- Ru(0001), with a quarter layer of O in hcp hollows (2×2), recoil ejection of Ru from the surface, kick along the outward normal to the Ru atom, which has 9 Ru-Ru bonds to the surface and lies 1.23 Å below the highest atom, 1.01 nm² cell at 0 K, one trajectory after a recoil of 8.108 eV: r2SCAN molecular dynamics kinetic energy of the Ru along the normal (at 142.87 fs) 0.95 eV, kinetic energy of the Ru along the normal (at 181.87 fs) 0.75 eV